Computed values

LAK on r2SCAN geometries predicts that Ge-doped MgZnO2 (Pmc2₁) with 3.12% of the Mg sites replaced by Ge (6.6×10²⁰ cm⁻³) (ordered alloy phase, periodic dopants in the neutral charge state, undoped r2SCAN lattice vectors, spin-orbit effects omitted) (remark: not checked against measurements) has a theoretical centroid of the Ge s-derived gap state above the VBM of 1.53 eV, a theoretical bottom of the Ge s level in the gap, above the valence band edge of 1.46 eV, a theoretical top of the in-gap Ge s band above the valence band maximum of 1.55 eV, a filled fraction of the Ge s in-gap level of 100 % and a projected weight on Ge of the Ge s-orbital gap state of 29 %.